Simulation summary

Task: estimate the DFT-HSE06 result for GeInTe₂ (#166) ((0001) plane strained biaxially by +3%, remaining dimensions unchanged).
Answer: lowest ω_opt(Γ) (< 0 if imaginary) -47.00 cm-1

Q: What does DFT-PBEsol give for Pd2AgCu3 (P4/mmm)?
A: The lowest ω_opt(Γ) (< 0 if imaginary) is 106.4 cm-1, the e-ph resistivity at 300 K (I ∥ ab) is 2.786 uOhm cm, the phonon contribution to the c-axis resistivity at 300 K is 2.800 uOhm cm, the electron-phonon coupling constant λ is 0.100 and the average distance an electron travels between collisions at 300 K is 49.26 nm.

Q: What does DFT (LDA) give for the palladium copper oxide PdCuO₂ (#166)?
A: The lowest ω_opt(Γ) (< 0 if imaginary) is 153.0 cm-1.

Q: What does PET-OMat-S (machine-learned potential) give for antiperovskite OSnSr₃?
A: The lowest ω_opt(Γ) (< 0 if imaginary) is 79.85 cm-1.

Q: What does DFT-PBEsol give for the hafnium tantalum aluminum carbide Hf₃TaAl₂C₂ (#156)?
A: The lowest ω_opt(Γ) (< 0 if imaginary) is 56.91 cm-1, the e-ph resistivity at 300 K (I ∥ ab) is 19.78 uOhm cm, the phonon contribution to the c-axis resistivity at 300 K is 37.40 uOhm cm, the electron-phonon coupling constant λ is 0.252 and the average distance an electron travels between collisions at 300 K is 9.458 nm.

Q: What does DFT-r2SCAN give for chalcopyrite zinc tin nitride?
A: The lowest ω_opt(Γ) (< 0 if imaginary) is 141.4 cm-1.

Q: What does DFT-PBEsol give for Zr2Pt2PbSi (R3m)?
A: The lowest ω_opt(Γ) (< 0 if imaginary) is 75.46 cm-1.

Q: What does DFT-HSE06 give for Ba₂GeSe₄ (#11)?
A: The lowest ω_opt(Γ) (< 0 if imaginary) is 16.28 cm-1.

Q: What does r²SCAN+rVV10 give for MoSeTe (#164)?
A: The lowest ω_opt(Γ) (< 0 if imaginary) is 19.85 cm-1.

Task: estimate the PET-OMat-S (machine-learned potential) result for Zr2CrAu (Fm-3m) (on the lattice of Zr2MoAu).
Answer: lowest ω_opt(Γ) (< 0 if imaginary) 98.19 cm-1

Task: estimate the MACE-MPA-0 (machine-learned potential) result for AlB₂Ga₂Sb₅ (#160).
Answer: lowest ω_opt(Γ) (< 0 if imaginary) 33.41 cm-1

Q: What does DFT-r2SCAN give for intermetallic Sc₂RuMg (#123) (under 1.5 GPa)?
A: The lowest ω_opt(Γ) (< 0 if imaginary) is 141.0 cm-1.

Task: estimate the rVV10 result for the lead bromide PbBr₃ (#12) (+2.25% [100]/[010] shear strain).
Answer: lowest ω_opt(Γ) (< 0 if imaginary) 25.78 cm-1

Task: estimate the PBEsol+D3(BJ) result for the sodium cadmium phosphide NaCdP (#194) (remark: doubtful: it relaxed to a cell whose proportions differ from the given one's by over 8%).
Answer: lowest ω_opt(Γ) (< 0 if imaginary) -102.2 cm-1

Q: What does DFT-PBEsol give for paramontroseite vanadium dioxide (+3.6% [001]/[100] shear strain)?
A: The lowest ω_opt(Γ) (< 0 if imaginary) is 61.09 cm-1.

Task: estimate the DFT-r2SCAN result for the cesium calcium magnesium arsenide Cs₂CaMgAs₂ (#115).
Answer: lowest ω_opt(Γ) (< 0 if imaginary) 51.86 cm-1, average κL at 300 K 1.164 W m-1 K-1, lattice thermal conductivity κ⊥ (normal to c) at 300 K 1.428 W m-1 K-1, lattice thermal conductivity κL along c at 300 K 0.636 W m-1 K-1 and lattice thermal conductivity (κxx + κyy + κzz)/3 at 300 K with one isotope per element 1.173 W m-1 K-1

Q: What does MACE-MPA-0 (machine-learned potential) give for intermetallic Zr₂Al (#140) (uniaxially strained by +4.5% along [100], zero transverse strain)?
A: The lowest ω_opt(Γ) (< 0 if imaginary) is 27.07 cm-1.

Q: What does DFT-r2SCAN give for C15 LaNi₂ (#227)?
A: The lowest ω_opt(Γ) (< 0 if imaginary) is 98.81 cm-1.

Task: estimate the DFT-HSE06 result for the zirconium iron germanide Zr₂FeGe (#11) (remark: doubtful: it relaxed to a cell whose proportions differ from the given one's by over 8%).
Answer: lowest ω_opt(Γ) (< 0 if imaginary) 89.43 cm-1

Task: estimate the HISS result for the tin lead silicide Sn₄PbSi₃ (#160).
Answer: lowest ω_opt(Γ) (< 0 if imaginary) 34.69 cm-1

Task: estimate the DFT-r2SCAN result for NbMo5 (Cmmm).
Answer: lowest ω_opt(Γ) (< 0 if imaginary) 146.5 cm-1

Task: estimate the DFT-PBEsol result for intermetallic SrTiPt₂In (#119).
Answer: lowest ω_opt(Γ) (< 0 if imaginary) 74.14 cm-1

Q: What does DFT-PBEsol give for AgHgLiSiTe₄ (#82)?
A: The lowest ω_opt(Γ) (< 0 if imaginary) is 25.98 cm-1.

Q: What does DFT-r2SCAN give for Y3FeZn2 (P4/mmm)?
A: The lowest ω_opt(Γ) (< 0 if imaginary) is 46.04 cm-1.